Q: What does HSE give for the O-decorated V_N near the interface between Si3N4 and the polar GaN surfaces (1.5 Å into amorphous Si3N4 from interface 1 (Ga face, (0001), of GaN)) (remark: one site in one model; the defect moves or rebonds away from this site; not checked against measurements)?
A: The energy change upon passivation, with atoms supplied by or released as O2 molecules and the Fermi energy at the center of the GaN bandgap (negative when exothermic) is -4.97 eV and the passivation reaction energy (negative if exothermic) from H2O, releasing H2 (Fermi level at mid-gap of GaN) is -2.35 eV.

Task: estimate the HSE result for a Ga dangling bond (backed by two As and one O) with added O near the interface of Al2O3 on cation-terminated In0.5Ga0.5As(001) (0.4 Å into the In0.5Ga0.5As from interface 1, the upper cation-terminated (001) face of In0.5Ga0.5As against Al2O3) (remark: one site in one model; the site was built around H, so may be tight; a lower structure may be missing; the passivant also bonds to other atoms; not checked against measurements).
Answer: energy change upon passivation, with atoms supplied by or released as O2 molecules and the Fermi energy at the center of the In0.5Ga0.5As bandgap (negative when exothermic) -1.87 eV and passivation reaction energy (negative if exothermic) from H2O, releasing H2 (Fermi level at mid-gap of In0.5Ga0.5As) 0.75 eV

Task: estimate the HSE result for a Ga dangling bond (backed by three N) with added O near the interface of Al2O3 on Al0.25Ga0.75N(0001) (0.8 Å into the Al0.25Ga0.75N from interface 1, the Ga face, (0001), of Al0.25Ga0.75N against Al2O3) (remark: one site in one model; the site was built around H, so may be tight; a lower structure may be missing; the passivant also bonds to other atoms; not checked against measurements).
Answer: energy change upon passivation, with atoms supplied by or released as O2 molecules and the Fermi energy at the center of the Al0.25Ga0.75N bandgap (negative when exothermic) -1.04 eV and passivation reaction energy (negative if exothermic) from H2O, releasing H2 (Fermi level at mid-gap of Al0.25Ga0.75N) 1.58 eV

Q: What does r²SCAN give for a near-interface V_N plus O for SiO2 on Si3N4 (distance from interface 1 into the amorphous SiO2: 1.1 Å) (remark: one site in one model; the defect moves or rebonds away from this site; its rebonding leaves an atom further out short of a bond; not checked against measurements)?
A: The ΔE of the passivation reaction with O2 molecules as reference, E_F = midgap of a-Si3N4 (ΔE < 0 exothermic) is -3.80 eV and the ΔE_rxn for passivation from H2O releasing H2 (exothermic negative), at mid-gap E_F of amorphous Si3N4 is -1.32 eV.